Within r²SCAN+rVV10, tetragonal Ru₄GaGe₃ (P4/mmm) is found to have an average volume per atom of 13.4 Å³/atom.